First-principles data

crystal  space group  system  theory  largest local d moment surviving at long times in the paramagnet [Bohr magnetons]  largest instantaneous d-shell magnetic moment [Bohr magnetons]  ratio of the quasiparticle effective mass to the band mass
LiCoN  Pmn2₁, #31  under biaxial strain of +4.5% in the (010) plane, other dimensions fixed  PBEsol+DMFT  0.377  1.632  1.565